{"compound": "tetragonal Cu3NiSc4", "space_group": "P4/mmm", "system": "(110) face, film 6.7 angstroms in thickness", "method": "HSE06", "computed E_gap [eV]": 0.00}